DFT results

PET-OMat-S (machine-learned potential) run on NiPdPtFe [Pmmm], uniaxial strain ∥ [001]: +1% finished: volume = 13.6 Å³/atom
SCAN run on AuGaSeTe [P4mm] finished: density of states within about 0.2 eV of the Fermi level = 0.428 states/eV per atom, mean Fermi velocity = 7.200 10⁵ m/s
DFT (r2SCAN) run on ordered In0.5Ga0.5P [R-3m] (remark: doubtful: it includes the strain energy of another functional's geometry) finished: formation energy = -0.04 eV/atom
RPBE run on RuPd4PtSi3 [Pm] finished: volume = 14.9 Å³/atom
DFT (PBEsol) run on ordered NaCl0.8Br0.2 [R-3m], -1.5% biaxial strain parallel to (0001) finished: lowest optical phonon at the zone centre (negative if imaginary) = 46.92 cm⁻¹, mean electronic relative permittivity = 2.669, long-wavelength refractive index (mean over directions) = 1.634, birefringence (extraordinary less ordinary index) = -0.004
DFT (PBE) run on AlInO3 [R3c] finished: bulk modulus = 167 GPa
DFT (r2SCAN) run on NbBiPb2O6 [I4/m] finished: mean electron effective mass = 0.41 m_e
GFN1-xTB (tight binding) run on ordered Ge0.125Si0.875C [P3m1], uniaxial strain ∥ [0001]: -0.75% finished: volume = 11.4 Å³/atom